Relaxed structures from a DFT study of interstitial H near the interface of Al2SiO5 on GaN(0001)

They can include metastable forms and reference structures, such as a clean host or a free molecule. Learned potentials proposed many of the starting structures, and made any amorphous part.

A periodic cell (Al60Ga150H9N150O152Si30, net moment 1 μB), relaxed in HSE06:
551
Lattice="11.037 11.47 0 -11.92 11.47 0 0.5053 -0.5656 23.5528" pbc="T T T"
N -8.334 12.396 0.04
N 3.143 12.399 0.038
N 0.468 1.664 0.068
N 2.696 3.964 0.1
N -3.402 5.553 0.089
N -1.197 7.846 0.078
N -4.244 8.602 0.058
N 7.233 8.605 0.057
N -10.485 10.138 0.053
N 0.992 10.136 0.055
N -2.101 10.871 0.085
N 9.378 10.873 0.085
N 0.023 13.135 0.072
N 2.249 15.435 0.102
N -3.848 17.024 0.086
N -1.64 19.319 0.077
Ga 3.635 7.537 0.541
Ga -3.463 12.197 0.498
Ga 8.016 12.198 0.498
Ga -6.536 12.965 0.499
Ga 4.942 12.968 0.497
Ga -4.349 15.203 0.55
Ga 3.195 19.006 0.541
Ga 1.42 5.299 0.639
Ga -1.605 6.007 0.625
Ga -4.786 6.822 0.633
Ga -5.631 9.833 0.568
Ga 5.846 9.835 0.567
Ga -8.662 10.557 0.6
Ga 2.816 10.559 0.6
Ga 7.135 15.203 0.554
Ga -7.412 15.986 0.587
Ga 4.065 15.984 0.585
Ga 0.975 16.771 0.64
Ga -2.051 17.48 0.625
Ga -5.229 18.295 0.632
Ga -0.792 3.003 0.653
Ga 0.585 8.332 0.667
Ga -2.545 9.082 0.731
Ga -11.813 11.381 0.724
Ga -0.336 11.381 0.725
Ga -9.677 13.663 0.698
Ga 1.797 13.664 0.699
Ga -1.238 14.475 0.653
Ga 0.143 19.803 0.665
Ga -2.987 20.554 0.731
N -3.88 3.74 2.521
N -7.863 7.562 2.538
N 3.615 7.563 2.538
N -5.632 9.881 2.533
N 5.845 9.882 2.532
N -3.451 12.16 2.482
N 8.028 12.16 2.481
N -6.524 12.916 2.481
N 4.954 12.917 2.479
N -4.323 15.211 2.518
N -0.79 2.98 2.598
N 1.427 5.296 2.589
N -1.654 6.04 2.579
N -4.758 6.809 2.589
N 0.561 8.334 2.598
N -2.533 9.101 2.646
N -8.722 10.618 2.561
N 2.756 10.62 2.561
N -11.826 11.379 2.641
N -0.348 11.379 2.641
N -9.628 13.663 2.621
N 1.849 13.663 2.622
N -1.233 14.451 2.598
N -7.41 15.969 2.558
N 4.068 15.968 2.557
N 0.984 16.767 2.59
N -2.097 17.511 2.579
N -5.199 18.28 2.588
N 0.119 19.804 2.597
N -2.975 20.572 2.645
Ga -2.569 2.468 3.177
Ga 2.751 3.998 3.198
Ga -0.336 4.767 3.219
Ga -3.434 5.525 3.186
Ga -6.535 6.288 3.174
Ga 4.944 6.289 3.174
Ga 1.884 7.063 3.238
Ga -1.206 7.817 3.237
Ga -4.325 8.593 3.208
Ga 7.154 8.594 3.208
Ga -7.399 9.34 3.179
Ga 4.079 9.341 3.179
Ga -10.475 10.116 3.24
Ga 1.003 10.117 3.24
Ga -2.131 10.899 3.228
Ga 9.348 10.9 3.228
Ga -5.206 11.658 3.171
Ga 6.272 11.659 3.17
Ga -8.275 12.395 3.199
Ga 3.203 12.396 3.199
Ga -3.012 13.938 3.176
Ga -6.087 14.699 3.164
Ga 5.391 14.699 3.164
Ga 2.308 15.468 3.198
Ga -0.779 16.238 3.218
Ga -3.877 16.996 3.186
Ga 1.443 18.534 3.237
Ga -1.648 19.288 3.237
Ga 0.527 1.701 3.254
Ga 0.085 13.172 3.254
N -2.555 2.464 5.133
N -3.431 5.525 5.144
N -6.532 6.291 5.133
N 4.946 6.291 5.133
N -7.407 9.351 5.144
N 4.072 9.352 5.144
N -5.2 11.653 5.133
N 6.279 11.654 5.132
N -2.997 13.934 5.133
N -6.086 14.7 5.124
N 5.392 14.701 5.123
N -3.873 16.995 5.143
N 0.538 1.696 5.198
N 2.744 3.989 5.156
N -0.335 4.759 5.163
N 1.869 7.063 5.182
N -1.211 7.83 5.182
N -4.322 8.594 5.16
N 7.156 8.595 5.16
N -10.49 10.122 5.187
N 0.988 10.122 5.187
N -2.115 10.892 5.173
N 9.364 10.892 5.173
N -8.288 12.401 5.158
N 3.191 12.402 5.157
N 0.096 13.166 5.198
N 2.302 15.46 5.156
N -0.777 16.23 5.163
N 1.428 18.534 5.182
N -1.652 19.3 5.182
Ga 0.095 -0.089 5.83
Ga 2.312 2.209 5.811
Ga -0.792 2.978 5.788
Ga -3.881 3.737 5.765
Ga 4.511 4.51 5.771
Ga 1.433 5.272 5.795
Ga -1.661 6.037 5.777
Ga -4.771 6.8 5.767
Ga 6.707 6.801 5.767
Ga -7.835 7.569 5.796
Ga 3.644 7.568 5.796
Ga 0.556 8.343 5.827
Ga -2.555 9.1 5.795
Ga 8.924 9.101 5.795
Ga -5.65 9.868 5.788
Ga 5.829 9.868 5.787
Ga -8.722 10.619 5.819
Ga 2.756 10.62 5.819
Ga -0.347 11.381 5.829
Ga -3.439 12.161 5.794
Ga 8.04 12.161 5.794
Ga -6.528 12.926 5.778
Ga 4.951 12.926 5.777
Ga 1.87 13.68 5.81
Ga -1.234 14.448 5.787
Ga -4.323 15.207 5.766
Ga 4.069 15.98 5.77
Ga 0.991 16.742 5.794
Ga -2.103 17.507 5.777
Ga 0.115 19.813 5.827
N -0.784 2.977 7.737
N -3.879 3.733 7.719
N 4.502 4.512 7.724
N 1.435 5.275 7.741
N -1.649 6.039 7.719
N -4.776 6.798 7.718
N 6.703 6.798 7.718
N -7.835 7.565 7.742
N 3.644 7.564 7.741
N -2.55 9.095 7.748
N 8.928 9.096 7.748
N -5.655 9.87 7.742
N 5.824 9.871 7.741
N -3.426 12.159 7.743
N 8.053 12.159 7.743
N -6.539 12.933 7.726
N 4.939 12.933 7.725
N -1.226 14.448 7.737
N -4.321 15.204 7.719
N 4.06 15.982 7.723
N 0.993 16.745 7.741
N -2.091 17.509 7.719
N 0.087 -0.095 7.794
N 2.304 2.204 7.78
N 0.566 8.359 7.779
N -8.732 10.616 7.784
N 2.747 10.616 7.783
N -0.355 11.375 7.794
N 1.863 13.675 7.779
N 0.125 19.829 7.779
Ga -3.429 5.534 8.304
Ga -5.206 11.667 8.344
Ga 6.273 11.667 8.343
Ga -3.87 17.004 8.304
Ga 0.522 1.698 8.39
Ga -2.544 2.475 8.372
Ga 2.752 4.005 8.389
Ga -0.328 4.76 8.354
Ga -6.535 6.281 8.397
Ga 4.943 6.281 8.397
Ga 1.888 7.058 8.385
Ga -1.206 7.825 8.359
Ga -4.327 8.581 8.358
Ga 7.152 8.581 8.357
Ga -7.41 9.329 8.425
Ga 4.069 9.328 8.423
Ga -2.132 10.869 8.421
Ga 9.347 10.87 8.421
Ga -8.28 12.393 8.408
Ga 3.198 12.393 8.406
Ga 0.08 13.168 8.389
Ga -2.986 13.945 8.372
Ga -6.099 14.719 8.36
Ga 5.379 14.719 8.359
Ga 2.31 15.476 8.388
Ga -0.769 16.231 8.353
Ga 1.446 18.529 8.385
Ga -1.648 19.295 8.359
Ga -10.49 10.139 8.469
Ga 0.988 10.138 8.468
N -3.406 5.546 10.23
N -3.848 17.016 10.23
N -2.53 2.492 10.332
N -0.312 4.755 10.304
N 1.893 7.054 10.317
N -1.173 7.812 10.296
N -4.339 8.568 10.297
N 7.14 8.569 10.297
N -5.211 11.697 10.268
N 6.268 11.697 10.266
N -2.972 13.962 10.332
N -6.107 14.736 10.307
N 5.372 14.736 10.306
N -0.754 16.225 10.303
N 1.452 18.524 10.318
N -1.614 19.282 10.296
N 0.503 1.694 10.355
N 2.738 4.005 10.358
N -6.541 6.258 10.356
N 4.938 6.258 10.356
N -7.41 9.298 10.378
N 4.069 9.298 10.375
N -2.171 10.86 10.4
N 9.307 10.86 10.4
N -8.281 12.387 10.378
N 3.197 12.386 10.376
N 0.061 13.164 10.353
N 2.297 15.475 10.357
N -10.502 10.172 10.483
N 0.975 10.171 10.482
Ga -3.882 3.794 10.85
Ga -1.649 6.039 10.845
Ga -2.091 17.509 10.845
Ga 2.287 2.205 10.883
Ga -4.761 6.777 10.883
Ga 6.717 6.777 10.883
Ga 0.579 8.323 10.939
Ga -5.636 9.884 10.895
Ga 5.842 9.884 10.894
Ga -6.517 12.939 10.936
Ga 4.961 12.939 10.934
Ga 1.845 13.675 10.88
Ga -4.323 15.264 10.851
Ga 0.138 19.793 10.94
Ga -0.779 3.007 10.972
Ga 4.497 4.506 11.039
Ga 1.43 5.301 10.954
Ga -2.571 9.019 10.994
Ga 8.908 9.019 10.994
Ga -0.436 11.409 11.041
Ga 11.042 11.409 11.042
Ga -3.483 12.187 10.958
Ga 7.996 12.187 10.958
Ga -1.221 14.477 10.971
Ga 4.055 15.976 11.038
Ga 0.988 16.771 10.954
Ga -7.844 7.52 11.105
Ga 3.635 7.521 11.105
Ga -8.666 10.593 11.108
Ga 2.813 10.592 11.104
H -2.456 8.659 12.48
H -2.898 20.128 12.48
O -5.474 10.341 12.608
O 6.005 10.342 12.606
O 2.232 2.092 12.745
O -3.907 3.83 12.698
O -1.686 5.671 12.69
O -4.631 6.407 12.669
O 0.952 8.184 12.749
O 1.79 13.564 12.741
O -4.349 15.3 12.699
O -2.127 17.142 12.69
O -5.071 17.878 12.669
O 0.514 19.655 12.749
O -3.577 12.559 12.828
O 7.901 12.56 12.827
O -6.466 13.294 12.796
O 5.013 13.295 12.793
O -0.396 0.382 12.895
O -0.373 3.161 12.878
O 4.156 4.162 12.911
O 1.179 5.455 12.855
O 3.557 7.072 12.881
O 3.29 10.442 12.872
O -8.188 10.457 12.878
O -0.837 11.852 12.894
O -0.816 14.632 12.876
O 3.714 15.632 12.911
O 0.738 16.926 12.855
O 3.116 18.542 12.882
Al -4.81 13.736 13.414
Al 6.668 13.736 13.414
Al 0.614 1.78 13.511
Al -0.343 4.834 13.483
Al -3.283 5.43 13.496
Al 0.172 13.252 13.507
Al -0.785 16.305 13.483
Al -3.724 16.902 13.497
Al -8.057 13.712 13.6
Al 3.422 13.713 13.596
Al 2.15 6.651 13.784
Al 1.709 18.12 13.784
Al -2.418 11.659 13.878
Al 9.06 11.662 13.878
O -3.336 10.096 14
O 8.143 10.097 13.999
Si -5.021 10.076 14.091
Si 6.458 10.078 14.089
Si 0.551 8.816 14.179
Si 0.111 20.287 14.18
Al -5.119 7.041 14.271
Al 6.361 7.043 14.271
Si 4.278 4.766 14.44
O -10.141 10.196 14.447
O 1.335 10.197 14.442
Si -8.611 10.802 14.376
Si 2.868 10.797 14.367
Si 3.836 16.234 14.44
O -0.984 8.882 14.473
O -1.424 20.353 14.471
O -3.347 7.036 14.606
O -5.525 8.646 14.615
O 5.955 8.648 14.614
O -8.467 12.371 14.646
O 3.015 12.365 14.632
O -3.787 18.508 14.607
O 5.56 5.604 14.828
Al -2.644 8.635 14.839
Al 8.836 8.637 14.839
O 5.118 17.072 14.829
O -2.712 4.484 14.867
O -3.153 15.956 14.868
O 2.953 5.51 15.095
O 1.155 7.535 15.071
O -4.801 13.872 15.087
O 6.671 13.875 15.086
O -7.824 14.724 15.13
O 3.651 14.722 15.129
O 2.512 16.981 15.097
O 0.714 19.004 15.07
O 0.781 1.716 15.184
O -5.435 11.179 15.162
O 6.044 11.182 15.159
O 0.339 13.191 15.18
O -0.281 5.25 15.26
O -0.722 16.72 15.26
O -2.197 12.223 15.458
O 9.275 12.23 15.457
O -7.92 10.287 15.833
O 3.558 10.282 15.824
Si -1.708 4.76 16.023
Si -2.149 16.23 16.024
Al 0.106 6.757 16.43
O -2.864 9.236 16.408
O 8.616 9.241 16.407
Al -0.335 18.228 16.43
Al 1.082 0.837 16.573
Al -6.302 11.095 16.645
Al 5.175 11.095 16.64
Al 0.632 12.299 16.563
Si -5.237 13.906 16.582
Si 6.238 13.907 16.582
Al -8.275 13.87 16.739
Al 3.198 13.873 16.738
O -1.371 3.372 16.846
O -6.602 12.987 16.837
O 4.874 12.987 16.838
O -1.812 14.841 16.844
O -10.694 10.591 16.882
O 0.777 10.585 16.878
O 1.771 3.512 16.957
Al 2.78 5.041 16.96
O -1.777 6.113 16.951
Al -2.425 12.822 17.006
Al 9.053 12.828 17.006
O 1.332 14.982 16.96
Al 2.339 16.512 16.963
O -2.216 17.583 16.953
O -5.318 15.354 17.231
O 6.158 15.354 17.232
O 2.261 12.45 17.276
O -9.215 12.457 17.301
O 1.471 6.184 17.415
O -0.307 8.156 17.391
Al -8.813 10.641 17.383
Al 2.663 10.634 17.371
O 1.03 17.656 17.416
O -0.746 19.631 17.388
O -4.134 13.083 17.537
O 7.343 13.085 17.536
Al 0.234 3.245 17.685
O 4.006 3.882 17.744
O 3.895 6.605 17.698
Al -0.207 14.712 17.684
O 3.565 15.352 17.745
O 3.454 18.075 17.702
O -4.764 6.769 17.756
O 6.714 6.769 17.753
Si -3.326 9.698 17.826
Si 8.153 9.701 17.825
O -4.936 10.133 17.769
O 6.543 10.135 17.768
O -0.168 1.392 17.872
O -0.61 12.859 17.869
Si 0.404 9.426 17.967
Si -0.035 20.9 17.967
Al -3.039 6.73 18.228
O -9.443 9.055 18.188
O 2.034 9.053 18.182
O -7.257 10.799 18.205
O 4.218 10.792 18.195
O -2.542 11.186 18.225
O 8.936 11.188 18.226
Al -3.481 18.201 18.227
Al 2.418 7.321 18.45
Si -6.157 6.89 18.535
Si 5.321 6.89 18.531
Al 1.976 18.793 18.453
Al -6.366 15.547 18.601
Al 5.113 15.547 18.603
O -3.021 8.441 18.809
O 8.457 8.442 18.806
O -0.156 4.099 19.143
O -0.602 15.567 19.14
Al -6.033 10.053 19.215
Al 5.444 10.052 19.21
O -0.221 10.2 19.201
Al -1.161 11.621 19.247
Al 10.317 11.624 19.246
O -0.664 21.672 19.201
O -2.631 5.31 19.271
O -6.508 8.299 19.277
O 4.969 8.298 19.273
O -3.076 16.781 19.271
Al -4.38 13.201 19.399
Al 7.102 13.204 19.399
O -2.308 2.545 19.458
O -2.755 14.015 19.462
O 5.37 5.579 19.558
O -5.725 14.285 19.649
O 4.931 17.048 19.562
Si -1.701 4.088 19.657
O 5.759 14.29 19.654
Si -2.145 15.558 19.656
H 2.972 12.651 19.813
O -4.818 11.55 19.981
O 6.657 11.556 19.982
O 2.07 6.959 20.054
O 1.627 18.429 20.056
O -0.786 0.903 20.9
O -1.232 12.374 20.898
O -6.13 10.018 21.077
O 5.348 10.018 21.073
O 1.422 2.569 21.328
O -1.335 3.815 21.285
O 2.324 4.727 21.326
O -2.087 7.299 21.32
O -10.175 11.095 21.317
O 1.286 11.092 21.326
O -4.255 13.456 21.349
O 7.231 13.461 21.35
O 0.969 14.046 21.338
O -1.782 15.287 21.285
O 1.875 16.201 21.328
O -2.532 18.775 21.319
O -5.13 7.492 21.36
O 6.346 7.492 21.36
O -8.556 9.035 21.381
O 2.921 9.043 21.378
O -3.446 9.839 21.354
O 8.03 9.841 21.351
O -7.311 14.091 21.425
O 4.18 14.146 21.438
Al -2.033 2.147 21.533
Al -5.815 5.872 21.518
Al 5.657 5.874 21.518
O 0.302 6.032 21.492
Si 2.405 6.357 21.504
O 4.042 6.681 21.515
Al -6.872 8.434 21.542
Al 4.602 8.436 21.542
O 0.23 8.645 21.47
Si -4.725 10.791 21.482
Si 6.751 10.793 21.48
Al -2.481 13.618 21.53
Si -5.681 14.408 21.52
Si 5.815 14.425 21.524
O -5.233 15.951 21.509
O 6.276 15.965 21.51
O -0.151 17.504 21.489
Si 1.969 17.83 21.506
O 3.605 18.148 21.515
O -0.212 20.121 21.47
Al 0.47 4.233 21.6
Al 0.021 15.709 21.604
Al -3.552 8.126 21.713
Al 7.923 8.129 21.713
Al 0.834 0.991 21.765
Al 3.051 3.209 21.808
Si -9.961 9.591 21.832
Si 1.515 9.589 21.835
Al 0.384 12.465 21.769
Al 2.604 14.686 21.809
Si -0.603 7.315 21.877
Si -1.047 18.79 21.875
H -2.94 5.001 22.623
H -1.59 10.225 22.622
H 9.889 10.226 22.621
H -7.882 11.832 22.574
H 3.592 11.831 22.573
H -3.381 16.473 22.62
N -4.743 11.126 23.254
N 6.734 11.128 23.252
N -2.008 1.934 23.432
N 2.313 6.525 23.381
N -2.453 13.404 23.43
N -5.606 14.161 23.424
N 5.88 14.165 23.425
N 1.871 17.996 23.381
N 0.213 4.172 23.531
N -6.007 5.715 23.539
N 5.47 5.717 23.541
N -6.85 8.741 23.505
N 4.627 8.743 23.504
N -0.233 15.646 23.534
